Computed values

Crystal  Space group  System  Functional  Remark  Result
Zr4Ni2N  Fd-3m  (111) surface  RPBE  -  E_ad of O using RPBE -2.778 eV
(0001)-oriented hcp aluminium surface  -  -  RPBE  -  E_ad of O using RPBE -1.631 eV
VFe14Al  Cmmm  (001) surface  RPBE  -  E_ad of O using RPBE -0.982 eV
Nb-W compound Nb3W5  R3m  slab: large  RPBE  −1.96 eV on another face  E_ad of O using RPBE -1.46 eV
In5Bi2Te  I4/mcm  (110) surface  RPBE  relaxed again to a c axis 10% longer than its try's  E_ad of O using RPBE 0.76 eV; RPBE adsorption energy of CO -0.01 eV; relative adsorption energy E_ad(O) − E_ad(CO) at the RPBE level 0.76 eV
(1 0 0)-oriented orthorhombic cupric sulfide surface  -  -  RPBE  -  E_ad of O using RPBE 1.65 eV
Sc5HfC4  C2/m  (100) surface  RPBE  -  E_ad of O using RPBE -3.38 eV
ZrZn2Ge2  Cmcm  (151) surface  RPBE  -  E_ad of O using RPBE -0.38 eV; RPBE adsorption energy of CO -1.04 eV; relative adsorption energy E_ad(O) − E_ad(CO) at the RPBE level 0.66 eV
(1 0 0)-oriented dicalcium ruthenate surface  P2_1/c  -  RPBE  -  E_ad of O using RPBE 2.27 eV; E_ad of Cl using RPBE -1.35 eV; oxygen adsorption energy minus chlorine adsorption energy calculated with the RPBE functional 3.62 eV
Fe-Co compound FeCo2  I4/mmm  (1 1 0)-oriented surface, slab: large  RPBE  -  E_ad of O using RPBE -0.264 eV
FeCuAl  P4/nmm  (110) surface  RPBE  -  E_ad of O using RPBE -0.466 eV
niobium silicide NbSi  Cmcm  (1 1 1)-oriented surface  RPBE  -  E_ad of O using RPBE -0.644 eV